First-principles data

HSE06 on r²SCAN+rVV10 geometries gives monolayer In2SSe2 in the α-In2Se3 structure with atomic sequence Se–In–S–In–Se from bottom to top (coherent switching, fixed cell) (remark: not checked against measurements; not at this method's own saddle) a ΔEsw of 119.51 meV per 5-atom cell.
r²SCAN+rVV10 predicts that 2D α-In2Se3-like AlInSeTe2 with the bottom-to-top atomic sequence Te-Al-Se-In-Te (polar form with its fourfold metal at the bottom, uniform polarization reversal at fixed lattice) (remark: not checked against measurements) has a switching barrier from the polar form of 346.12 meV per 5-atom cell and a switching barrier back from the reversed form of 48.11 meV per 5-atom cell.